Computed values

At the GGA-PBEsol level, vanadium at a substitutional site in Cu (12.5% V) shows a N(E) within ~0.4 eV of EF of 0.659 states/eV per atom, a near-EF spin polarization of 39.45 %, a net magnetic moment of the simulation cell (spin only) of 2.857 Bohr magnetons and a maximum spin magnetic moment on a single atom of 2.068 Bohr magnetons.
At the DFT-LDA level, Cl_Te in SnPd7P2Te2 in I4/mmm, #139 (1 in 4) (remark: doubtful: the average over energy may be far from the value at the Fermi level itself, and can even change the other way) shows a N(E) within ~0.4 eV of EF of 0.401 states/eV per atom.
At the GGA-PBEsol level, V_Nb^× in rubidium niobium chloride (Rb2NbCl6) in Fm-3m, #225 (36-atom cell) shows a N(E) within ~0.4 eV of EF of 0.524 states/eV per atom.
According to HSE06 hybrid DFT, tantalum niobium carbide (TaNbC2) in R3m, #160 has a N(E) within ~0.4 eV of EF of 0.081 states/eV per atom.
According to r2SCAN+rVV10, C_N (next to 3 Hf and 3 Nb) in hafnium titanium niobium nitride (HfTiNbN3) in P3m1, #156 (1 in 27) (remark: doubtful: the result may have an error that comes from the set-up or the analysis) has a N(E) within ~0.4 eV of EF of 0.358 states/eV per atom.
According to N12, a neutral Pd-on-Bi antisite (11-fold site) in Pd5Bi2 in P-1 (28-atom cell) has a N(E) within ~0.4 eV of EF of 0.565 states/eV per atom.
According to MS0, Sn substituting for Sb in Y4SbAsSe2 in P2/m (1 in 4) has a N(E) within ~0.4 eV of EF of 0.325 states/eV per atom.
According to SOGGA, HfTa2Te6 in C2/m has a N(E) within ~0.4 eV of EF of 0.530 states/eV per atom.
According to GGA-PBEsol, Bi_Ca^× (site 1 of 2) in calcium tin bismuth oxide (Ca2SnBiO6) in R3, #146 (30-atom cell) has a N(E) within ~0.4 eV of EF of 0.146 states/eV per atom.
According to r2SCAN meta-GGA, Sr substituting for Nb in Nb3Ir in Pm-3n (1 in 24) has a N(E) within ~0.4 eV of EF of 0.660 states/eV per atom.
At the HSE06 hybrid DFT level, V_N^× (site 1 of 3) in Hf6CN5 in P2/m, #10 (24-atom cell) shows a N(E) within ~0.4 eV of EF of 0.245 states/eV per atom.
At the HSE06+D3(BJ) level, titanium molybdenum vanadium sulfide (TiMo2VS8) in P3m1, #156 shows a N(E) within ~0.4 eV of EF of 0.086 states/eV per atom, a near-EF spin polarization of 9.76 % and a maximum spin magnetic moment on a single atom of 1.107 Bohr magnetons.
According to r2SCAN+SOC, Hf_Ta in Ti-Ta-Mo-Al compound TiTaMoAl in P4mm, #99 (1 in 8) has a N(E) within ~0.4 eV of EF of 0.535 states/eV per atom.
At the DFT-LDA level, Te6AsP7 in Pm, #6 shows a N(E) within ~0.4 eV of EF of 0.244 states/eV per atom.
According to HSE06 hybrid DFT, Pd_Sc^× in Sc-Pt-Pd compound ScPtPd2 in P4/mmm, #123 (32-atom cell) has a N(E) within ~0.4 eV of EF of 0.545 states/eV per atom.
At the TM level, Mo3Nb2S7Se3 in Cm, #8 shows a N(E) within ~0.4 eV of EF of 0.270 states/eV per atom.